Computed values

RbTlFe2Cl8 (C2/m); r2SCAN+U+rVV10 shifted to the HSE06 gap; refractive index at 589 nm in a direction 21° from the a axis: 1.82; refractive index n along [010] at λ = 589 nm: 1.85; refractive index n for 589 nm light polarised at 22° to the c axis: 1.89
monoclinic As2Ba2NRu2 (C2/m); r²SCAN; K0: 74 GPa
rhombohedral C2CrO6Rb (R-3); r2SCAN+U; mean atoms-in-molecules (AIM) basin volume for Rb: 26.1 Å^3; mean atoms-in-molecules (AIM) basin volume for Cr: 7.8 Å^3; mean atoms-in-molecules (AIM) basin volume for C: 3.1 Å^3; mean atoms-in-molecules (AIM) basin volume for O: 14.2 Å^3
Fe5B2P (I4/mcm); r²SCAN; Im ε_inter at ħω = 0.5 eV: 79; Im ε_inter at ħω = 0.75 eV: 54; Im ε_inter at ħω = 1 eV: 41; Im ε_inter at ħω = 1.25 eV: 27; Im ε_inter at ħω = 1.5 eV: 23; Im ε_inter at ħω = 2 eV: 17
monoclinic RbS3Ta (P21/m); r2SCAN+rVV10; convex hull distance ΔE_hull: 5 meV per atom; E_coh per atom: 5.01 eV atom⁻¹; density: 4.49 g/cm³; ΔHf (incl. SOC): -1.323 eV atom⁻¹
cubic Cr2F6OV2 (Fd-3m); r2SCAN+U; Weiss temperature: 125 K
SrAlGe3 (I4mm); r²SCAN; ρλ product along the least favorable axis: 161 ×10⁻¹⁶ Ω m²
LiLa2SbO6 (P21/c); r2SCAN shifted to the HSE06 gap; direct-transition absorption onset at α = 1 × 10⁴ cm⁻¹: 6.30 eV; theoretical absorption threshold measured from the band-gap energy: 0.29 eV; direct-transition absorption onset at α = 10 × 10⁴ cm⁻¹: 6.42 eV; α at 589 nm (direct transitions only): 0.00 per μm; limiting efficiency of a 0.5-micrometre-thick solar cell based on the direct absorption spectrum: 0.0 %
orthorhombic C4H6FeO6 (P212121); r2SCAN+U+rVV10; mean combined spin moment of each Fe atom and the polarization it induces: 4 Bohr magnetons
tetragonal Ca3F10Rb4 (I4/mmm); r2SCAN shifted to the HSE06 gap; long-wavelength index of refraction: 1.43; optical permittivity ε_opt: 2.05; refractive index at a wavelength of 589 nm: 1.44; birefringence in the long-wavelength limit: 0.002; 589 nm birefringence: 0.002; Abbe number: 99
cubic K4O12PaU3 (Im-3m); r2SCAN+U; volume: 16 Å3/atom
orthorhombic Br2ErS2Sm (Pmm2); r2SCAN+rVV10; shortest Er–S bond length: 2.71 Å; shortest Sm–S bond length: 2.74 Å; shortest Er–Br bond length: 2.79 Å; shortest Sm–Br bond length: 2.86 Å